## B_i near the a-SiO2/a-InGaZnO4 interface, 0.6 Å from interface 2 in a-SiO2, bonded to 3 O for q = +3 and to 3 O for q = +1
TASK results
remark: one site in one model; a metastable level in HSE06; not converged with the cell's size; the same calculation in HSE06 missed its lab check
+2/+1 CTL referenced to the VBM of amorphous InGaZnO4: 1.18 eV